{"compound": "Mo3Nb4Ta2W3", "space_group": "#8", "method": "TM", "remark": "doubtful: it includes the strain energy of another functional's geometry", "energy of mixing from TaNb2Mo3 and TaNb2W3 in the P2/m structure [meV/atom]": -0.959}